r2SCAN on HSE06 geometries run on m-HfO2, iridium substitutional on hafnium (Ir_Hf), charge +2, spin 3/2, about C1 symmetry, nucleus: O with 1 Ir at 1.99 Å and 3 Hf at 2.21 to 2.40 Å, 1.99 Å from the atom with the most spin (remark: the ground state is unsure; in a test radical the isotropic part was over 25% off the all-electron value) finished: isotropic part of the ¹⁷O hyperfine tensor = -7.14 MHz, ¹⁷O dipolar hyperfine coupling T (A∥ = a_iso + 2T) = 4.20 MHz